{"compound": "CsYbAlSe3", "space_group": "Cmcm", "method": "r2SCAN+rVV10", "shortest Al–Se distance [Å]": 2.35, "shortest Yb–Se distance [Å]": 2.88, "shortest Cs–Se distance [Å]": 3.63}